4H-SiC [P63mc, #186], O-for-C substitution, 4H polytype, hexagonal (h) C site, charge +1, 1 unpaired electron, no free-carrier scattering, averaged over directions by PBEsol (partly with r²SCAN force constants) + T-matrix and Boltzmann transport (remark: the same calculation in r2SCAN missed its lab check on dopants that give free carriers; the defect's scattering is probably a little low; leaves out scattering by the defect's spin or reorientation; from a small supercell, whose images affect the defect strongly) -> phonon thermal conductivity at 300 K and a defect density of 1 × 10¹⁷ cm⁻³ 424 W/m-K, phonon thermal conductivity at 300 K and a defect density of 1 × 10¹⁸ cm⁻³ 410 W/m-K, κ_L at 300 K with 1 × 10¹⁹ defects/cm³ 333 W/m-K, κ_ph (T = 300 K, N_def = 1 × 10²⁰ cm⁻³) 180 W/m-K